gaseous FeCl(CO)4⁺, singlet, cation of: tetracarbonylchloroiron by ωB97X-D3(BJ) (remark: a ground state's spin is unsure) -> R_Fe–Cl 2.144 Å, shortest Fe–C bond length (central atom to ligand) 1.837 Å, largest Fe–C separation between centre and ligand 1.919 Å, minimum bond angle θ(C–Fe–C) 93 °, largest C–Fe–C bond angle 170 °, θ_min(C–Fe–Cl) 85 °
gaseous FeCl(CO)4, name: tetracarbonylchloroiron by ωB97X-D3(BJ) -> R_Fe–Cl 2.244 Å, shortest Fe–C bond length (central atom to ligand) 1.818 Å, largest Fe–C separation between centre and ligand 1.889 Å, minimum bond angle θ(C–Fe–C) 93 °, largest C–Fe–C bond angle 167 °, θ_min(C–Fe–Cl) 85 °